cesium-intercalated graphite (CsC8) in P6222; r²SCAN; density 2.99 g/cm³; energy above competing phases -25 meV/atom; cohesive energy 6.93 eV/atom; states at Fermi level 0.18 per eV per atom